DFT (PBEsol) run on ReO3-type WO3 finished: bulk modulus = 247 GPa; vs experiment: WO3 (P21/c): bulk modulus 27 GPa
DFT (PBEsol) run on GaBP2 in R3m finished: bulk modulus = 112 GPa
DFT (PBE) run on tetragonal LiAlS2 in I-42d finished: bulk modulus = 47 GPa
MACE-MPA-0 (machine-learned potential) run on cubic Y4Pt4SnGe3 in P-43m (remark: doubtful: the cell is unstable against strain in DFT) finished: bulk modulus = 60 GPa
rigid-ion Morse (force field) run on MgGe2O5 in P-1 finished: bulk modulus = 93 GPa
PET-OMat-S (machine-learned potential) run on orthorhombic Mn2CoIrSi2 in Pmc21 finished: bulk modulus = 154 GPa
MACE-MPA-0 (machine-learned potential) run on triclinic Ge2SnSiO8 in P1 finished: bulk modulus = 26 GPa
PET-OMat-S (machine-learned potential) run on tetragonal FeCu in P4/mmm finished: bulk modulus = 150 GPa
PET-OMat-S (machine-learned potential) run on orthorhombic TaNb3C2N2 in Pmm2 finished: bulk modulus = 291 GPa
PET-OMat-S (machine-learned potential) run on monoclinic In8AlGaP2As8 in Pm finished: bulk modulus = 52 GPa
DFT (PBE) run on monoclinic YScIn2N4 in C2/m finished: bulk modulus = 165 GPa
CHGNet 0.3.0 (machine-learned potential) run on cubic ordered Al0.75In0.25P in P-43m finished: bulk modulus = 68 GPa